crystal, symmetry, system, theory, remark, surface energy [J/m²]
monoclinic ordered Hf0.5Zr0.5O2, P2_1/m, "(001) surface, 7.1 Å thin film", revPBE, doubtful: it includes the strain energy of another functional's geometry, 1.07